Calculated properties

With SevenNet-0 (machine-learned potential), we obtain for K4NaCl5 (I4/mmm) (at 4 GPa) an enthalpy relative to the I4/m phase of 7.690 meV/atom.